Calculated properties

In(OH)$_2$(H$_2$O)–PH$_2$ + H2O (aqueous In–P cleavage assisted by NH$_3$, InP cluster model), hydrolytic pathway, 1 M etchant, 3 added explicit waters by ωB97M-V/C-PCM//B3LYP-D4 (remark: this method missed its lab check; the change with temperature is unreliable; the metal has fewer neighbors than in many solids, so may react far more easily than its film; the metal may hold too few waters; ωB97M-V's barriers on metals are below measured ones) -> log10 of the Eyring rate per bond in s⁻¹ (80 °C, 1 mol/L of etchant) -3.4
a 5-atom Re cluster on bare wurtzite ZnO(10-10), lowest flat-lying form by r2SCAN+rVV10 (remark: the flat form isn't level) -> shortest Re-Re distance within the cluster 2.25 Å, shortest distance to a surface O atom 1.95 Å, net Bader charge on the cluster 0.87 e, net Hirshfeld spin moment on the cluster 2.9 μB, adhesion energy against the free cluster frozen in this shape (positive if bound) 8.90 eV